DFT results

1. sodium strontium ruthenium oxide (NaSr2RuO6) (space group P21/c): DFT-r2SCAN lattice constant a 5.648 Å, lattice constant b 5.852 Å, lattice constant c 9.815 Å
2. strontium copper chloride (SrCuCl4) (space group I4/mcm): PBEsol+DMFT calculated band gap 2.43 eV
3. rubidium bismuth fluoride (RbBiF6) (space group R-3), (11-20) surface plane, slab thickness = 3.9 Å: DFT-r2SCAN calculated smallest direct gap 4.242 eV
4. HfZrV2C3N (space group P2/m): DFT-r2SCAN mean distance from Hf to its 6 nearest neighbours 2.250 Å, mean distance from Zr to its 6 nearest neighbours 2.264 Å
5. ordered Ta0.5Nb0.5Ni (space group Imma): DFT-r2SCAN mean distance from Nb to its 14 nearest neighbours 2.876 Å
6. magnesium cadmium telluride (MgCd5Te6) (space group P-4m2), Sb replacing Te (Sb_Te) (site 1 of 3), 1/12 substitution: BLYP (remark: doubtful: it includes the strain energy of another functional's geometry) substitution energy 1.55 eV
7. lead manganese bromide (PbMnBr4) (space group P2/m): rVV10 net magnetic moment 0.83 μB per atom
8. Mg-Ag-In compound Mg3AgIn (space group Pm-3m): TM density of states within about 0.4 eV of the Fermi level 0.335 states/eV per atom
9. Ti3Nb3Ge2Si (space group P-62m), (10-10) surface, 17.7 Å film: DFT-HSE06 density of states within about 0.2 eV of the Fermi level 0.344 states/eV per atom
10. GaAl6P3As4 (space group P-1), neutral P-on-As antisite (P_As) (next to 5 Al and 1 Ga), vs. pure elements, 28 atoms/cell: WC (remark: doubtful: it includes the strain energy of another functional's geometry) formation energy -0.24 eV
11. Y-Ru-Zn compound Y3Ru3Zn8 (space group C2/m), Au replacing Ru (Au_Ru) (8-fold site), 1/6 substitution: PET-OMat-S (machine-learned potential) substitution energy -0.22 eV
12. Ba3In2Ge2 (space group Immm), (010) surface, 10.1 Å film: DFT-r2SCAN work function 2.75 eV
13. hafnium tantalum carbide (HfTaC2) (space group P4/nmm), (100) surface plane, slab thickness = 9.6 Å: DFT-r2SCAN (remark: doubtful: it includes the strain energy of another functional's geometry) surface energy 3.62 J/m²
14. ordered HgS0.5Te0.5 (space group I-42d), (110) surface plane, slab thickness = 4.4 Å: r2SCAN+SOC calculated band gap 1.52 eV
15. calcium manganese fluoride (CaMnF5) (space group C2/c), Sn replacing Mn (Sn_Mn), 1/4 substitution: vdW-DF-cx (remark: not the ground state) net spin moment of the cell 13 μB, largest spin moment on one atom 4.040 μB
16. thallium aluminum iodide (TlAlI4) (space group P21/c), Te replacing I (Te_I) (site 1 of 4), 1/16 substitution: DFT-PBEsol net spin moment of the cell 1 μB, largest spin moment on one atom 0.366 μB
17. 4H-AgI, 2D form, 2-layer slab: optPBE-vdW ionization potential 5.85 eV
18. Sc4C3 (space group I-43d), F substituting for C, 1 in 12: DFT-r2SCAN (remark: doubtful: the moment doesn't fit the electron count, so bands are partly filled on this k-mesh) calculated widest gap near the Fermi level 0.583 eV, calculated gap between filled and empty levels 0.000 eV
19. CsRbAuP (space group Amm2), neutral Au-on-Cs antisite, 32-atom cell, from the pure elements: DFT (LDA) (remark: doubtful: it includes the strain energy of another functional's geometry) formation energy 0.72 eV
20. ordered In0.5Ga0.5As0.5Sb0.5 (space group P3m1), (11-20) surface plane, slab thickness = 8.6 Å: DFT-r2SCAN calculated band gap 1.30 eV
21. Ag4Al3 (space group P1), neutral Ag vacancy (site 4 of 4), 28-atom cell, Al-rich: SevenNet-l3i5 (machine-learned potential) formation energy 0.45 eV
22. Ta-Ir-Ru-Al compound Ta6Ir5Ru3Al2 (space group I4mm): optB86b-vdW (remark: doubtful: it includes the strain energy of another functional's geometry) formation energy -0.59 eV per atom
23. Ti-Au-Cu-In compound TiAuCuIn (space group F-43m): DFT-HSE06 (remark: doubtful: it includes the strain energy of another functional's geometry) formation energy -0.23 eV per atom
24. potassium copper oxide (K2CuO2) (space group I4/mmm): DFT-PBEsol net magnetic moment 0.20 μB per atom
25. VNbO4 (space group Cm), neutral V vacancy (5-fold site), 36-atom cell: DFT-PBEsol (remark: doubtful: the average over energy may be far from the value at the Fermi level itself, and can even change the other way) density of states within about 0.4 eV of the Fermi level 0.317 states/eV per atom
26. Hg2SiTe4 (space group I-42m), neutral Hg vacancy defect (Vac_Hg), cell size N_atoms = 35: AM05 calculated widest gap near the Fermi level 0.733 eV, calculated gap between filled and empty levels 0.000 eV
27. barium tin nitride (Ba3SnN) (space group P63/mmc), (11-20) surface plane, slab thickness = 11.3 Å: DFT-HSE06 work function 2.16 eV
28. Ti-In compound Ti3In (space group Pmmn), (100) surface plane, slab thickness = 11.8 Å: MS-PBEl density of states within about 0.2 eV of the Fermi level 1.103 states/eV per atom
29. Nb3Mo13 (space group Amm2), neutral C interstitial, 32-atom cell, Mo-rich: DFT-r2SCAN formation energy 1.07 eV
30. scandium gold selenide (Sc4AuSe3) (space group P2/c): optB88-vdW (remark: doubtful: it includes the strain energy of another functional's geometry) formation energy -1.50 eV per atom
31. cesium lithium cadmium telluride (CsLiCdTe2) (space group I-4m2), (100) surface plane, slab thickness = 9.2 Å: DFT-HSE06 electron affinity 2.71 eV
32. V-Au compound V8Au (space group I4/mmm): rev-vdW-DF2 density of states within about 0.2 eV of the Fermi level 1.014 states/eV per atom